Calculated properties

Si(110) surface with each topmost Si atom bonded to one H atom, etch step (*Si)(*SiH)SiH2 + H(g) → (*Si)SiH3 + *SiH• (H• breaking the Si-Si chain bond; once the site has reacted with 1 H2), computational cell spanning 1.25 nm² in the surface plane by r²SCAN+rVV10 → ZPE correction to the reaction energy (separated reactants → product) 0.18 eV
H-terminated Ge(110) with one H per top-layer Ge atom, etch step (*Ge)GeH3 + H(g) → *Ge• + GeH4(g) (H• breaking the last Ge-Ge back bond; once the site has reacted with 2 H2), simulation cell with a 1.36 nm² cross-section parallel to the surface by r²SCAN+rVV10 → zero-point vibrational energy correction to the overall reaction energy, separated reactants to separated products 0.15 eV